Computed values

Crystal & Symmetry & Case & Method & Remark & Result \\
\hline
InGaZnO$_4$ (IGZO) & P2/m & Al–O complex (Al$_{\mathrm{Ga}}$–O$_{\mathrm{i}}$), Ga and Zn ordered in rows, charge 0, on the O site with 1 Ga at 1.94 Å and 3 In at 2.21 to 2.23 Å, atom: O with 1 Al at 1.84 Å, 2 Zn at 1.97 Å, 1 Ga at 2.01 Å and 1 O at 2.37 Å, 1.8 Å from the defect & r²SCAN & - & Bader charge of O (ground state) -1.40 e; change in the Bader charge of O (from the perfect crystal) -0.10 e \\
(101) surface of α-cristobalite SiO$_2$ with a single-silanol density of 4.9 nm⁻² & - & surface O atom (bonded to H and Si, and to Hf of the adsorbate; level with the adsorbate-free surface's top heavy atom) beside the adsorbed product of the step O-Hf(NEtMe)3* + H2O → O-Hf(NEtMe)2(OH)* + HNEtMe (earlier: Hf(NEtMe)4 binds at O-H and loses NEtMe as HNEtMe), coverage 0.61 × 10¹⁴ cm⁻² & r²SCAN on r²SCAN+rVV10 geometries & the product may have lower forms & Bader charge of O (ground state) -1.48 e; Bader charge of O (with the core hole, counting its charge) -1.05 e \\